DFT results

Compound	Space group	System	Theory	Energy of formation [eV/atom]
monoclinic LaGaC<sub>6</sub>	#12	NM calculation	r²SCAN+D4	-0.23